First-principles data

Compound & Space group & System & Method & Calculated VBM–CBM gap [eV] \\
\hline
Ag1 Al1 Hg2 Se4 & I$\bar{4}$2m & - & DFT (LDA) & 0.00 \\
Mo2 Ru3 W1(11$\bar{2}$0) surface & P$\bar{6}$m2 & 8.2 Å slab & hybrid DFT (HSE06) & 0.00 \\